NiAs-type PtSn (P63/mmc), (10-10) surface, 7.1 Å film / GGA-PBEsol / DOS within ~0.2 eV of EF: 0.514 states/eV per atom